formula	symmetry	system	method	result
tetragonal La12AgAl3	P4/mmm	neutral La vacancy (site 4 of 5), supercell of 32 atoms	r²SCAN+rVV10+SOC	average DOS within approximately ±0.4 eV of the Fermi level 1.154 states/eV per atom
rhombohedral Sr3CaIrO6	R-3c	O-site P, 1 of 24 replaced	r²SCAN	total spin magnetic moment of the cell 3 μB; maximum spin magnetic moment on a single atom 0.572 μB